Computed values

DFT (PBEsol) predicts that NaNiSe2 (C2/c) has a ΔHf of -0.47 eV atom⁻¹.
DFT (PBEsol) gives tetragonal TaVC2 (P4/mmm, #123) a ΔHf of -0.54 eV atom⁻¹.